Calculated properties

trigonal GaIn2Au6 [P-3m1, No. 164]; r2SCAN; states at the Fermi level per eV per atom of its element (Au 5d): 0.098; states at the Fermi level per eV per atom of its element (In 5s): 0.068; states at the Fermi level per eV per atom of its element (In 5p): 0.48; states at the Fermi level per eV per atom of its element (Ga 4s): 0.10; states at the Fermi level per eV per atom of its element (Ga 4p): 0.43
ScMgIn2 [Cmcm]; r2SCAN; states at the Fermi level per eV per atom of its element (Sc 3d): 0.70; states at the Fermi level per eV per atom of its element (In 5s): 0.032; states at the Fermi level per eV per atom of its element (In 5p): 0.22
tetragonal PdNb2Ta2 [I4/mmm, No. 139]; r2SCAN; states at the Fermi level per eV per atom of its element (Ta 5d): 0.99; states at the Fermi level per eV per atom of its element (Nb 4d): 0.53; states at the Fermi level per eV per atom of its element (Pd 4d): 0.36
tetragonal Al4Zn3AuBa2 [P-4m2, No. 115]; r2SCAN; states at the Fermi level per eV per atom of its element (Ba 5d): 0.74; states at the Fermi level per eV per atom of its element (Au 5d): 0.11; states at the Fermi level per eV per atom of its element (Zn 3d): 0.013; states at the Fermi level per eV per atom of its element (Al 3p): 0.57
MnFe3 [Pm-3n]; r2SCAN; states at the Fermi level per eV per atom of its element (Mn 3d): 0.30; states at the Fermi level per eV per atom of its element (Fe 3d): 0.31
tetragonal In3MnTi4 [P4/mmm, No. 123]; r2SCAN; states at the Fermi level per eV per atom of its element (Ti 3d): 0.95; states at the Fermi level per eV per atom of its element (Mn 3d): 0.37; states at the Fermi level per eV per atom of its element (In 5s): 0.007; states at the Fermi level per eV per atom of its element (In 5p): 0.14
Ba2ZnSnN [P21/m]; r2SCAN+rVV10; states at the Fermi level per eV per atom of its element (Ba 5d): 0.18; states at the Fermi level per eV per atom of its element (Zn 3d): 0.017; states at the Fermi level per eV per atom of its element (Sn 5s): 0.019; states at the Fermi level per eV per atom of its element (Sn 5p): 0.91; states at the Fermi level per eV per atom of its element (N 2p): 0.16
tetragonal Pt2MgAcLi [I-4m2, No. 119]; r2SCAN; states at the Fermi level per eV per atom of its element (Ac 6d): 0.70; states at the Fermi level per eV per atom of its element (Ac 5f): 0.13; states at the Fermi level per eV per atom of its element (Pt 5d): 0.15
rhombohedral MnCr3Nb2 [R-3m, No. 166]; r2SCAN; states at the Fermi level per eV per atom of its element (Nb 4d): 0.63; states at the Fermi level per eV per atom of its element (Cr 3d): 0.63; states at the Fermi level per eV per atom of its element (Mn 3d): 0.67
tetragonal HfBiGe2O8 [I-4m2, No. 119]; r2SCAN; states at the Fermi level per eV per atom of its element (Bi 6s): 0.62; states at the Fermi level per eV per atom of its element (Bi 6p): 0.015; states at the Fermi level per eV per atom of its element (Hf 5d): 0.015; states at the Fermi level per eV per atom of its element (Ge 4s): 0.006; states at the Fermi level per eV per atom of its element (Ge 4p): 0.011; states at the Fermi level per eV per atom of its element (O 2p): 0.19
orthorhombic AuPd3Am4 [Pmm2, No. 25]; r2SCAN; states at the Fermi level per eV per atom of its element (Am 6d): 0.39; states at the Fermi level per eV per atom of its element (Am 5f): 0.54; states at the Fermi level per eV per atom of its element (Pd 4d): 0.12; states at the Fermi level per eV per atom of its element (Au 5d): 0.043
monoclinic Bi6Y5Ca [C2/m, No. 12]; r2SCAN+rVV10; states at the Fermi level per eV per atom of its element (Ca 3d): 0.11; states at the Fermi level per eV per atom of its element (Y 4d): 0.13; states at the Fermi level per eV per atom of its element (Bi 6s): 0.002; states at the Fermi level per eV per atom of its element (Bi 6p): 0.27